Simulation summary

- trigonal Al2TiSr2BaO9 (space group P-3m1): r2SCAN density 5.318 g/cm³, mean distance to the nearest neighbour 2.084 Å, lattice constant a 5.471 Å, lattice constant c 6.726 Å, mean distance from Sr to its 12 nearest neighbours 2.732 Å, mean distance from Ba to its 12 nearest neighbours 2.753 Å
- triclinic ordered In0.25Al0.75Sb0.5As0.5 (space group P1): HSE06 density 4.479 g/cm³, mean distance to the nearest neighbour 2.552 Å, lattice constant a 7.375 Å, lattice constant b 8.516 Å, lattice constant c 8.519 Å, mean distance from Sb to its 4 nearest neighbours 2.673 Å
- orthorhombic EuIrPt intermetallic (space group Imma): PBEsol density 16.33 g/cm³, mean distance to the nearest neighbour 2.830 Å, lattice constant a 5.347 Å, lattice constant b 5.367 Å, lattice constant c 7.646 Å, mean distance from Pt to its 6 nearest neighbours 2.688 Å
- monoclinic Ti10BC5Si4 (space group P2/m): r2SCAN density 4.385 g/cm³, mean distance to the nearest neighbour 2.231 Å, lattice constant a 5.335 Å, lattice constant b 3.076 Å, lattice constant c 15.38 Å, β of the conventional cell 96.61 °
- Mn2HfZr2S8 (space group C2/m): HSE06 density 4.249 g/cm³, mean distance to the nearest neighbour 2.499 Å, lattice constant b 7.338 Å, lattice constant c 6.432 Å, β of the conventional cell 96.26 °, mean distance from Zr to its 6 nearest neighbours 2.559 Å
- monoclinic Zn4Cd2SSe5 (space group Cm): HSE06 density 5.171 g/cm³, mean distance to the nearest neighbour 2.458 Å, lattice constant a 21.38 Å, lattice constant b 4.097 Å, lattice constant c 7.098 Å, β of the conventional cell 109.4 °
- orthorhombic PbSnHg2Cu4Se8 (space group Imm2): r2SCAN density 6.617 g/cm³, mean distance to the nearest neighbour 2.467 Å, lattice constant a 8.293 Å, lattice constant b 8.427 Å, lattice constant c 11.59 Å, mean distance from Sn to its 4 nearest neighbours 2.632 Å
- Fe6Cr2MoMn3 (space group Immm): PBEsol density 8.649 g/cm³, mean distance to the nearest neighbour 2.411 Å, lattice constant a 3.980 Å, lattice constant b 5.653 Å, lattice constant c 11.94 Å, mean distance from Cr to its 8 nearest neighbours 2.420 Å
- Ta2WTe3S3 (space group Cm): r²SCAN+D3(BJ) density 8.297 g/cm³, mean distance to the nearest neighbour 2.530 Å, lattice constant a 14.01 Å, lattice constant b 3.481 Å, lattice constant c 9.339 Å, β of the conventional cell 115.8 °
- orthorhombic Fe3Co3Pt2 intermetallic (space group Fmmm): PBEsol density 12.66 g/cm³, mean distance to the nearest neighbour 2.571 Å, lattice constant a 7.253 Å, lattice constant b 7.290 Å, lattice constant c 7.291 Å, mean distance from Pt to its 12 nearest neighbours 2.573 Å
- tetragonal SrAg2Al2 intermetallic (space group P4/nmm): r2SCAN density 5.394 g/cm³, mean distance to the nearest neighbour 2.799 Å, mean distance from Sr to its 16 nearest neighbours 3.488 Å
- triclinic MgCaP2Te3Se3 (space group P1): HSE06+D3 density 4.246 g/cm³, mean distance to the nearest neighbour 2.395 Å, lattice constant a 6.740 Å, lattice constant b 6.855 Å, lattice constant c 8.125 Å, mean distance from Se to its nearest neighbour 2.198 Å
- hexagonal W3TaS6Se2 (space group P-6m2): r²SCAN+D3(BJ) density 7.925 g/cm³, mean distance to the nearest neighbour 2.451 Å, mean distance from Ta to its 6 nearest neighbours 2.547 Å
- monoclinic ordered Y4In1.5Ga0.5O (space group Pm): r2SCAN density 5.300 g/cm³, mean distance to the nearest neighbour 2.458 Å, lattice constant a 6.295 Å, lattice constant b 6.838 Å, lattice constant c 8.967 Å, β of the conventional cell 110.0 °
- orthorhombic PbSn2TeO4Br2 (space group Amm2): HSE06 density 6.620 g/cm³, mean distance to the nearest neighbour 2.388 Å, lattice constant a 5.566 Å, lattice constant b 5.500 Å, lattice constant c 13.04 Å, mean distance from Pb to its 4 nearest neighbours 2.501 Å
- orthorhombic iron cobalt nickel boride (Fe2Co3Ni3B4) (space group Amm2): PBEsol density 8.256 g/cm³, mean distance to the nearest neighbour 2.087 Å, lattice constant a 7.022 Å, lattice constant b 4.179 Å, lattice constant c 6.961 Å, mean distance from Co to its 15 nearest neighbours 2.442 Å